DFT results

AlInNiO₄ (space group P222₁, orthorhombic)
functional: r2SCAN+U
density: 5.69 g/cm³

W₁₀Ta₅Hf₄ (space group R3m, rhombohedral)
functional: DFT-r2SCAN
density: 16.67 g/cm³
energy above competing phases: 42 meV/atom
cohesive energy: 7.72 eV/atom
states at Fermi level: 0.51 per eV per atom

PtNi (space group I4₁/amd, tetragonal)
functional: DFT-r2SCAN
volume: 13.1 Å³/atom

GdBaO (space group P4/mmm, tetragonal)
functional: DFT-r2SCAN
volume: 35.0 Å³/atom

FeTaB (space group Pnma, orthorhombic)
functional: DFT-r2SCAN
shear modulus: 187 GPa
Young's modulus: 455 GPa

SiI2 (space group R-3)
functional: DFT-r2SCAN
volume: 45.9 Å³/atom

AlFe₂O₄ (space group C2/c, monoclinic)
functional: r2SCAN+U
largest atomic moment: 3.98 μB
magnetisation: 0.16 T
lead of parallel spins over the best other order: -70 meV per magnetic atom

VEuNd₂Se₆ (space group Pnnm, orthorhombic)
functional: DFT-r2SCAN
remark: 4f levels left out
calculated band gap: 0.00 eV